Q: What does r2SCAN+rVV10 give for a C atom (in C2H3O2; bonded to 2 O and C) of reacted acetic acid (split into C2H3O2 (on Hf) and H (on O)) on hydroxyl-covered m-HfO₂(1̄11) with terminal OH at 2.3/nm², bridging OH at 2.3/nm² and H₂O at 2.3/nm² (areal coverage of 0.76 per square nanometer) (remark: other products may be lower)?
A: The shortest bond length C-O is 1.26 Å, the longest bond length C-O is 1.27 Å, the bond length C-C is 1.50 Å and the height above the adsorbate-free surface's top heavy atom is 1.1 Å.

Q: What does DFT (LDA) give for the polar o-phase of ZrO₂ (Pca2₁) (ε_biax = +3%, (111) film, monodomain, axes: 1 long, 3 along P (P = 0 in fluorite)) (remark: not checked against measurements)?
A: The piezoelectric constant d33,f of a clamped film (along its normal) is 1.29 pm/V.